First-principles data

| Crystal | Symmetry | System | Theory | Energy relative to the unstrained structure [meV/atom] | Average of the two in-plane principal stresses (tension taken as positive) [GPa] |
|---|---|---|---|---|---|
| GeO6SnZn2 | R3, #146 | (0001) in-plane biaxial strain of +1.5%, no out-of-plane cell relaxation | rigid-ion Morse (force field) | 6.814 | 6.874 |